Crystal & Space group & Case & Theory & Remark & Result \\
\hline
MgCr5Se8 & F-43m & - & PET-OMat-S (machine-learned potential) & - & aggregate compressional wave velocity V_P 4.230 km/s; polycrystalline transverse sound velocity 1.822 km/s; Debye temperature derived from elastic moduli 219.2 K \\
La3Pd2O7 & I4/mmm & - & r2SCAN meta-GGA & - & lattice parameter a 4.018 angstrom; c lattice constant 20.52 angstrom; ρ 7.433 g cm⁻³; mean nearest-neighbour (NN) spacing 2.159 angstrom \\
Co5PdAl6 & Cmmm & - & DFT (PBEsol) & - & net magnetic moment μ 0.11 μ_B/atom \\
Cd4HgSTe4 & Cm & - & DFT (PBEsol) & doubtful: the gap is so narrow that the bands may be inverted & average electron effective mass 0.03 m0 \\
Ru3Cu2Co7 & P3m1 & - & BEEF-vdW & - & net magnetic moment μ 0.83 μ_B/atom \\
Cu4Ni2SiGeO10 & Cm & - & DFT (PBEsol) & - & spin polarization P close to the Fermi level -10.83 %; maximum local spin moment 1.537 μB \\
HgInBr4 & P-1 & - & r2SCAN+D3(BJ) & - & ρ 5.300 g cm⁻³; mean nearest-neighbour (NN) spacing 2.534 angstrom; lattice parameter a 6.783 angstrom; b lattice parameter 7.033 angstrom; c lattice constant 9.851 angstrom; mean bond length between the In site and its 4 nearest neighbours 2.527 angstrom \\
Mg3Zr4Al & P4/mmm & - & MS-B86bl & - & theoretical band-gap energy 0.00 eV \\
TiRu5CoAl5 & I-4m2 & - & HSE06 hybrid DFT & - & DOS near E_F (about ±0.4 eV) 0.426 states/eV per atom \\
B5N3PAs & Imm2 & - & r2SCAN meta-GGA & - & formation energy per atom -0.37 eV per atom \\
Sc4PdPt2Ga & R-3m & +1.5% axial strain in the [0001] direction & vdW-DF3-opt1 & - & DOS near E_F (about ±0.2 eV) 0.606 states/eV per atom \\
CaAuZn3 & I4mm & - & DFT (PBEsol) & - & incompressibility 70 GPa \\